## potassium manganese iron oxide KMn₂FeO₆ (C2/m)
r²SCAN+U results
volume: 14 A^3/atom

## WRe intermetallic (P4/nmm), (114) facet
PBEsol results
electron work function: 4.6 eV

## mercury tantalum niobium oxide Hg₂TaNbO₆ (P3)
HSE06 results
net magnetic moment μ: 0.0 μ_B/atom

## ScRh₂Al intermetallic (Fm3̄m)
r²SCAN results
volume: 15 A^3/atom

## Tl2Sn2TeS4 (C2/c), (110) surface
r²SCAN+rVV10 results
ionisation energy: 5.7 eV

## HgK₂SiO₄ (I4̄)
HSE06 results
m*_DOS,e (HSE06): 0.54 m_e
N_v*K* (electrons, HSE06): 1
HSE06 electron effective mass along the lightest direction: 0.54 m_e
HSE06 electron effective mass along the heaviest direction: 0.57 m_e
assured N_v*K* for electrons (HSE06): 1
assured electron density-of-states effective mass (HSE06): 0.54 m_e

## MgSi₁₀C₁₀ (R3m)
r²SCAN results
highest principal lattice thermal conductivity (LTC) at 300 K from an r2SCAN phonon BTE calculation: 138.60 W/m·K

## ScIn17N18 (R3m)
r²SCAN+rVV10 results
bulk modulus K: 144 GPa

## beryllium manganese selenide Be₃MnSe₄ (I4̄2m)
r²SCAN results
mass density: 4.33 g/cm3
decomposition energy ΔE_d (compound minus competing phases): 51 meV per atom
energy of cohesion: 3.98 eV/atom

## LuHfN2 (P4/mmm)
r²SCAN results
ρ_ph(300 K) along the best-conducting direction (r2SCAN): 12.28 micro-ohm cm
maximum-to-minimum directional resistivity ratio from the r²SCAN functional: 1.14
phonon contribution to the resistivity at 77 K (Ziman formula, r2SCAN meta-GGA): 1.48 micro-ohm cm
temperature coefficient of the phonon-limited resistivity at 300 K in r2SCAN: 0.431 % per K
τ_Drude (300 K, r2SCAN): 8.0 fs
plasma energy ħω_p (r2SCAN): 6.77 eV

## Ni₄Mn₂TaZrSb₄ (I4̄)
r²SCAN results
maximum local magnetic moment: 4.16 μB
volume magnetization μ_0M: 0.50 T
spin polarization ratio at the Fermi energy (absolute value): 35 %
energetic preference for ferromagnetism over the lowest-lying alternative ordering: 8 meV per magnetic atom

## BeB₂O₄ (R3̄)
DD-r²SCANH results
computed energy band gap: 11.6 eV